Simulation summary

Crystal & Space group & Case & Method & Result \\
\hline
RbLiGeF6 & P312 & - & PET-MAD-S 1.6 (machine-learned potential) & shear modulus (Hill average) 15.17 GPa; Young's modulus (Hill average) 39.17 GPa; elastic constant C11 53.34 GPa; elastic constant C12 20.59 GPa; elastic constant C13 19.45 GPa; elastic constant C33 55.72 GPa \\
triclinic Mg4Ge4Te3SSe4 & P1 & - & hybrid DFT (HSE06) & calculated smallest direct gap 1.745 eV \\
trigonal LaLuO3 & P3m1 & biaxial ε∥ = +1.6%, (11-20) plane & DFT (r2SCAN) & hole mass (harmonic mean over directions) 1.234 m_e \\
monoclinic Zn6S2Se3Te & Pm & - & PET-MAD-S 1.6 (machine-learned potential) & volume 22.6 Å³ per atom \\
cubic Cu3P & Pm-3m & - & GW (G₀W₀@r2SCAN) & calculated smallest direct gap 0.827 eV \\
Mg2Y3Sn & P-3m1 & - & DFT (PBEsol) & elastic constant C33 121.9 GPa; elastic constant C44 25.37 GPa; Poisson's ratio (Hill average) 0.276; longitudinal speed of sound in a polycrystal 4.438 km/s; transverse speed of sound in a polycrystal 2.469 km/s; elastic Debye temperature 277.2 K \\
K4TaNb3N8 & P-4 & - & TASK & mean electron effective mass 1.07 electron masses \\
rhombohedral MgGe2 & R-3m & - & DFT (r2SCAN) & elastic constant C13 37.42 GPa; elastic constant C33 99.93 GPa; elastic constant C44 24.57 GPa; Poisson's ratio (Hill average) 0.271; longitudinal speed of sound in a polycrystal 4.769 km/s; transverse speed of sound in a polycrystal 2.675 km/s \\
orthorhombic C4H6I2N2Zn & Cmcm & 4 GPa & MS1 & calculated band gap 3.85 eV \\
rhombohedral RhPdO2 & R-3m & - & DFT (r2SCAN) & volume 12.1 Å³ per atom \\
orthorhombic VPd4Au3 & Fmmm & - & PBEsol+DMFT & largest lasting moment of a d shell in the paramagnet 2.218 μB; largest instantaneous moment of a d shell 2.690 μB \\
rhombohedral BaNiS2O8 & R-3 & - & DFT (r2SCAN) & volume 12.4 Å³ per atom \\
hexagonal CaLaGdCu6 & P-6m2 & - & DFT (r2SCAN) & net magnetic moment 0.86 μB per atom \\
orthorhombic FeCo3Ni2 & Cmmm & - & DFT (r2SCAN) & net magnetic moment 1.62 μB per atom \\
Ag3AsS4 & Pmn21 & - & r2SCAN50 & calculated smallest direct gap 4.356 eV \\
Ge2Ga2S5 & P-3m1 & - & r2SCAN+rVV10 & density of states within about 0.2 eV of the Fermi level 0.098 states/eV per atom \\